Calculated properties

Crystal, Symmetry, Method, Atomic volume [Å^3/atom]
LiMgLa2Rh2Si4, "C222, orthorhombic", r2SCAN meta-GGA, 18.4
ScNbSi, I4/mmm, SevenNet-0 (machine-learned potential), 18.6